Simulation summary

HSE12 gives the (110) surface of LaY3In2 (Pmc21) (4.7 Å film) (remark: doubtful: it includes the strain energy of another functional's geometry) a surface energy per unit area of 1.12 J/m^2.